With r²SCAN, we obtain for SrIrSi [Cmce] an Im ε_inter at ħω = 3 eV of 7.6 and an Im ε_inter at ħω = 5 eV of 5.4.
Calculations on Pd2AlSn4 [R-3m] with r²SCAN yield a Sn 5p PDOS per atom integrated over occupied states of 2.5 and an occupied Sn 5p band center relative to the Fermi level of -3.34 eV.
With r2SCAN+rVV10, we obtain for monoclinic BaAgCsBr4 [P21/m, monoclinic] a volume of 35.7 Å^3/atom.
Calculations on trigonal ZrHfN [P3m1, trigonal] with r²SCAN yield a real permittivity ε′ at 633 nm of 5.3 and a dielectric loss factor ε″ at 633 nm wavelength of 17.
Calculations on triclinic ZnCuP2O7 [P-1, triclinic] with r2SCAN shifted to the HSE06 gap yield a photon energy at which the direct absorption coefficient reaches 1 μm⁻¹ of 4.43 eV, a calculated absorption onset relative to the band gap of 0.03 eV, a photon energy at which the direct absorption coefficient reaches 10 μm⁻¹ of 4.63 eV, a direct contribution to the absorption coefficient at 589 nm of 0.00 per μm and an ideal solar cell efficiency for a 0.5 μm thick absorber with direct absorption only of 0.0 %.
With r2SCAN+rVV10, we obtain for orthorhombic ZnSr2SbP [Cmc21, orthorhombic] a mean Sr Bader volume of 20.4 Å3, a mean Zn Bader volume of 19.1 Å3, a mean Sb Bader volume of 47.6 Å3 and a mean P Bader volume of 36.4 Å3.
With r²SCAN, we obtain for AlFe2B2 MAB phase a Fe 3d contribution to N(EF) in states per eV per Fe atom of 0.19, an Al 3p contribution to N(EF) in states per eV per Al atom of 0.068 and a B 2p contribution to N(EF) in states per eV per B atom of 0.081.
With r²SCAN, we obtain for orthorhombic Sc3CSb [Cmcm, orthorhombic] a bare intraband plasma frequency ħω_p of 3.10 eV, a smallest principal value of unscreened ħω_p of 1.31 eV, an energy of the lowest plasmon mode of 16.28 eV, a solar absorptance at zero transmittance of 56 %, a fraction of daylight transmitted by a 10-nm-thick film of 35 % and a width of the energy range where the principal components of Re ε differ in sign of 0.00 eV.